InGa3Al3N7 (Cm) was studied in BEEF-vdW (remark: doubtful: it includes the strain energy of another functional's geometry), where its alloy formation enthalpy from the Imm2 parent compounds In4Al3N7 and Ga4Al3N7 equals 13.54 meV per atom.